First-principles data

lead metastannate (PbSnO3) (#63), (110) surface plane, film 12.4 angstroms in thickness
functional: DFT-PBEsol
surface energy per unit area: 0.87 J/m2

Mg3Zn2CdTe6 (P31m)
functional: PBEsol+D3
effective mass of electrons: 0.11 m_e

Ti2W3CN4 (P3m1), neutral Ti vacancy (site 1 of 2), 40-atom cell
functional: DFT-PBEsol
mean radial shift ⟨Δr⟩ of the defect's first neighbours (negative if inward): 0.086 angstrom
largest displacement magnitude among host-lattice atoms: 0.222 angstrom

6H-carborundum, neutral Si antisite on the C site (Si_C) (site 2 of 3), 48-atom simulation cell, C-rich chemical potentials
functional: DFT (LDA)
remark: doubtful: it includes the strain energy of another functional's geometry
E_f: 4.61 eV

B1 sodium fluoride, neutral H at an interstitial site (H_i), supercell of 32 atoms
functional: DFT-PBEsol
largest displacement magnitude among host-lattice atoms: 0.099 angstrom

lead zirconate titanate 50/50 (Pb2ZrTiO6) (#38)
functional: DFT-PBE
cell length a: 4.013 angstrom
b: 8.007 angstrom
lattice parameter c: 8.934 angstrom

Bi5SbTe9 (#8)
functional: r2SCAN+D3(BJ)
calculated energy band gap: 0.41 eV

NbTiC2 (#10)
functional: AM05
remark: doubtful: it includes the strain energy of another functional's geometry
heat of formation: -0.78 eV atom⁻¹